DFT results

| formula | symmetry | case | theory | remark | result |
|---|---|---|---|---|---|
| Co<sub>10</sub>NiPtAl<sub>4</sub> | Imm2 | - | SevenNet-l3i5 (machine-learned potential) | - | bulk modulus K 191 GPa |
| Zr<sub>2</sub>VCN<sub>2</sub> | P3m1 | neutral vacant N site (Va<sub>N</sub>) (next to 6 Zr), 24-atom host supercell, chemical potentials taken from the elemental phases | rSCAN | doubtful: it includes the strain energy of another functional's geometry | E<sub>form</sub> 3.46 eV |